Zr(N(CH3)2)4 + Si2H6 → ZrH(N(CH3)2)3 + CH3N(CH3)SiH2SiH3 (gas phase) / PW6B95-D3(BJ)//ωB97X-D3(BJ) (remark: not checked against measurements; the saddle lies below the separated products) / activation enthalpy at 298 K relative to the separated reactants on the singlet surface: 4.0 kJ mol⁻¹
the gas-phase abstraction Al(CH3)3 + O → Al(CH2)(CH3)2 + OH / PW6B95-D3(BJ)//ωB97X-D3(BJ) (remark: the same calculation in ωB97M-V missed its lab check on activation energies; the saddle lies below the separated products) / transition-state enthalpy relative to the separated reactants at 298 K for the triplet pathway: -113.6 kJ mol⁻¹
gas-phase oxygen transfer Ir(acac)(cod) + N2O → IrO(acac)(cod) + N2, acac: acetylacetonate, cod: 1,5-cyclooctadiene / r2SCAN-D4//ωB97X-D3(BJ) (remark: the same calculation in ωB97M-V missed its lab check on activation energies; strong spin-orbit coupling is left out; a far lower saddle may exist) / transition-state enthalpy relative to the separated reactants at 298 K for the triplet pathway: 136.6 kJ mol⁻¹
gas-phase reaction MoCp2 + Si(OH)(OSiH3)3 → MoH(OSi(OSiH3)3)Cp2, second reactant: a molecular model of a lone silanol; surface modeled: silica / PBE0-D3(BJ)//ωB97X-D3(BJ) (remark: not checked against measurements) / transition-state enthalpy relative to the separated reactants at 298 K for the triplet pathway: 64.2 kJ mol⁻¹
gas-phase reaction (MeCp)PtMe3 + PH3 → Pt(CH3)3(PH2) + MeCpH, MeCpH: 1-methylcyclopentadiene / PBE0-D3(BJ)//ωB97X-D3(BJ) (remark: the same calculation in ωB97M-V missed its lab check on activation energies; the saddle lies below the separated products) / activation enthalpy at 298 K relative to the separated reactants on the singlet surface: 60.5 kJ mol⁻¹
AlH(CH3)2 + H2O2 → AlH(CH3)(OOH) + CH4 (gas-phase protonolysis) / r2SCAN-D4//ωB97X-D3(BJ) (remark: the same calculation in ωB97M-V missed its lab check on activation energies) / activation enthalpy at 298 K relative to the separated reactants on the singlet surface: -29.3 kJ mol⁻¹
protolysis reaction ScBr3(g) + CH3C(O)OH(g) → Sc(CH3C(O)O)Br2(g) + HBr(g) / ωB97M-V//ωB97X-D3(BJ) (remark: this method missed its lab check on activation energies; the saddle lies below the separated products) / activation enthalpy at 298 K relative to the separated reactants on the singlet surface: -75.1 kJ mol⁻¹
ligand redistribution CrO2Cl2(g) + SiH2Cl2(g) → CrH(O)2Cl(g) + SiHCl3(g) / ωB97M-V//ωB97X-D3(BJ) (remark: not checked against measurements) / activation enthalpy at 298 K relative to the separated reactants on the singlet surface: 101.8 kJ mol⁻¹